Simulation summary

formula  theory  remark  maximum possible log10 k∞ at 200 °C, k∞ in s⁻¹  maximum possible log10 k∞ at 300 °C, k∞ in s⁻¹  maximum possible log10 k∞ at 400 °C, k∞ in s⁻¹
gas-phase reaction [ZnH(NMe2)]2 → 2 ZnH(NMe2)  a collision-limit estimate on ωB97M(2)//PBE0-D3(BJ)  not checked against measurements  3.2  5.8  7.7
gas-phase reaction [ZnCl(NEt2)]2 → 2 ZnCl(NEt2)  a collision-limit estimate on ωB97M-V//PBE0-D3(BJ)  not checked against measurements; unsure, as CCSD(T) disagrees  1.3  4.5  6.8